DFT results

Calculations on boron at the silicon position (B_Si) (site 2 of 2) in ordered Ge₀.₂₅Si₀.₇₅O₂ (P-4) (1-in-6 replacement) with PBE yield a total magnetization of the cell of 1 μB and a largest atomic spin magnetic moment of 0.370 μB.